{"compound": "the reaction CHCCC* → CHC* + C2* on Ru(0001)", "method": "harmonic transition-state theory on rev-vdW-DF2", "remark": "this method missed its lab check on barriers", "lg(k_fwd/s⁻¹) at 200 °C": -0.1, "lg(k_fwd/s⁻¹) at 300 °C": 2.2, "lg(k_fwd/s⁻¹) at 400 °C": 3.7, "base-10 logarithm of the per-site reverse rate constant in s⁻¹ at 300 °C and unit coverages": 0.4}
{"compound": "the reaction Mo(CH2CHCH2)* → Mo(CH2CCH2)* + H* on Mo(111)", "method": "harmonic transition-state theory on RPBE//rev-vdW-DF2", "lg(k_fwd/s⁻¹) at 200 °C": 3.3, "lg(k_fwd/s⁻¹) at 300 °C": 4.9, "lg(k_fwd/s⁻¹) at 400 °C": 6.1, "base-10 logarithm of the per-site reverse rate constant in s⁻¹ at 300 °C and unit coverages": 5.3}